First-principles data

Calculations on halite-type GaN with erbium replacing 33.3% of the host cations (σ = 0, single SQS configuration, Ga32Er16N48) with PBEsol (remark: the same calculation in r2SCAN+rVV10 missed its lab check) yield a relative energy with respect to the wurtzite phase of 386.8 meV per formula unit.
Calculations on halite-type ZnO with strontium replacing 16.7% of the host cations (σ = 0, single SQS configuration, Zn40Sr8O48) with LDA (remark: the same calculation in r2SCAN+rVV10 missed its lab check) yield a relative energy with respect to the wurtzite phase of 164.8 meV per formula unit.
Calculations on halite-type GaN with scandium replacing 12.5% of the host cations (σ = 0, single SQS configuration, Ga42Sc6N48) with HSE06 on r²SCAN+rVV10 geometries (remark: the same calculation in r2SCAN+rVV10 missed its lab check) yield a relative energy with respect to the wurtzite phase of 730.7 meV per formula unit.
Calculations on layered hexagonal (held flat) Al0.75Sc0.25N with Zn on 8.33% of the cation sites and Si on 8.33% of the cation sites (stress-free, one quasi-random Al28Sc12Si4Zn4N48 cell) with LDA (remark: not checked against measurements) yield a relative energy with respect to the wurtzite phase of 107.4 meV per formula unit.
With r²SCAN+rVV10, we obtain for halite-type GaN with indium replacing 25% of the host cations (σ = 0, single SQS configuration, Ga36In12N48) (remark: this method missed its lab check) a relative energy with respect to the wurtzite phase of 776.5 meV per formula unit.
With r²SCAN+rVV10, we obtain for halite-type AlN with yttrium replacing 33.3% of the host cations (σ = 0, single SQS configuration, Al32Y16N48) (remark: this method missed its lab check) a relative energy with respect to the wurtzite phase of 285.5 meV per formula unit.
With HSE06 on r²SCAN+rVV10 geometries, we obtain for halite-type GaN with scandium replacing 33.3% of the host cations (σ = 0, single SQS configuration, Ga32Sc16N48) (remark: the same calculation in r2SCAN+rVV10 missed its lab check) a relative energy with respect to the wurtzite phase of 388.7 meV per formula unit.
Calculations on halite-type AlN with indium replacing 16.7% of the host cations (σ = 0, single SQS configuration, Al40In8N48) with PBEsol (remark: the same calculation in r2SCAN+rVV10 missed its lab check) yield a relative energy with respect to the wurtzite phase of 405.1 meV per formula unit.
Calculations on magnesium and silicon co-doped GaN, rocksalt phase, at 12.5% and 12.5% of the cation sites, respectively (σ = 0, single SQS configuration, Ga36Mg6Si6N48) with HSE06 on r²SCAN+rVV10 geometries (remark: the same calculation in r2SCAN+rVV10 missed its lab check) yield a relative energy with respect to the wurtzite phase of 765.8 meV per formula unit.
With PBEsol, we obtain for zinc blende AlN with Zn on 8.33% of the cation sites and Hf on 8.33% of the cation sites (stress-free, one quasi-random Al40Zn4Hf4N48 cell) (remark: not checked against measurements) a relative energy with respect to the wurtzite phase of 34.4 meV per formula unit.
Calculations on zinc blende AlN with Mg on 2.08% of the cation sites and O on 2.08% of the anion sites (stress-free, one quasi-random Al47MgN47O cell) with LDA (remark: not checked against measurements) yield a relative energy with respect to the wurtzite phase of 46.8 meV per formula unit.
Calculations on magnesium and tantalum co-doped AlN, rocksalt phase, at 16.7% and 8.33% of the cation sites, respectively (σ = 0, single SQS configuration, Al36Mg8Ta4N48) with PBEsol (remark: the same calculation in r2SCAN+rVV10 missed its lab check) yield a relative energy with respect to the wurtzite phase of 105.7 meV per formula unit.
With PBEsol, we obtain for rock salt GaN with Ca on 25% of the cation sites and Ti on 25% of the cation sites (stress-free, one quasi-random Ga24Ca12Ti12N48 cell) (remark: the same calculation in r2SCAN+rVV10 missed its lab check) a relative energy with respect to the wurtzite phase of 219.7 meV per formula unit.
Calculations on GaN in the flat-layer P6_3/mmc-type hexagonal structure (planarity imposed), 16.7% of cation sites occupied by Yb (σ = 0, single SQS configuration, Ga40Yb8N48) with HSE06 on r²SCAN+rVV10 geometries (remark: not checked against measurements) yield a relative energy with respect to the wurtzite phase of 358.6 meV per formula unit.
With PBEsol, we obtain for AlN, layered hexagonal, buckling suppressed by constraint, cation-site dopants Ca (4.17%) and Zr (4.17%) (σ = 0, single SQS configuration, Al44Ca2Zr2N48) (remark: not checked against measurements) a relative energy with respect to the wurtzite phase of 160.7 meV per formula unit.
With LDA, we obtain for rocksalt-structured ZnO with substitutional Ti (2.08% of cation sites) and charge-compensating cation vacancies (2.08% of cation sites) (σ = 0, single SQS configuration, Zn46TiO48) (remark: the same calculation in r2SCAN+rVV10 missed its lab check) a relative energy with respect to the wurtzite phase of 174.5 meV per formula unit.
Calculations on zinc blende Al0.67Sc0.33N doped with 2.08% La on the cation sites (σ = 0, single SQS configuration, Al31Sc16LaN48) with LDA (remark: not checked against measurements) yield a relative energy with respect to the wurtzite phase of 114.7 meV per formula unit.
With r2SCAN, we obtain for AlN, layered hexagonal, buckling suppressed by constraint, cation-site dopants Mg (8.33%) and Ta (4.17%) (σ = 0, single SQS configuration, Al42Mg4Ta2N48) (remark: not checked against measurements) a relative energy with respect to the wurtzite phase of 174.6 meV per formula unit.
Calculations on GaN, layered hexagonal, buckling suppressed by constraint, cation-site dopants Mg (25%) and Zr (25%) (σ = 0, single SQS configuration, Ga24Mg12Zr12N48) with r²SCAN+rVV10 (remark: not checked against measurements) yield a relative energy with respect to the wurtzite phase of 119.4 meV per formula unit.
With HSE06 on r²SCAN+rVV10 geometries, we obtain for rocksalt-structured GaN with substitutional Si (18.8% of cation sites) and charge-compensating cation vacancies (6.25% of cation sites) (σ = 0, single SQS configuration, Ga36Si9N48) (remark: the same calculation in r2SCAN+rVV10 missed its lab check) a relative energy with respect to the wurtzite phase of 780.7 meV per formula unit.
With LDA, we obtain for zinc blende AlN doped with 27.1% Sc on the cation sites (σ = 0, single SQS configuration, Al35Sc13N48) (remark: not checked against measurements) a relative energy with respect to the wurtzite phase of 96.0 meV per formula unit.
Calculations on layered hexagonal (held flat) AlN with B on 12.5% of the cation sites and Y on 12.5% of the cation sites (stress-free, one quasi-random Al36B6Y6N48 cell) with PBEsol (remark: not checked against measurements) yield a relative energy with respect to the wurtzite phase of 239.0 meV per formula unit.
With r2SCAN, we obtain for ZB GaN containing 8.33% zinc and 4.17% niobium (cation basis) (σ = 0, single SQS configuration, Ga42Zn4Nb2N48) (remark: not checked against measurements) a relative energy with respect to the wurtzite phase of 48.9 meV per formula unit.
Calculations on zinc blende AlN doped with 16.7% B on the cation sites (σ = 0, single SQS configuration, Al40B8N48) with r2SCAN (remark: not checked against measurements) yield a relative energy with respect to the wurtzite phase of 40.7 meV per formula unit.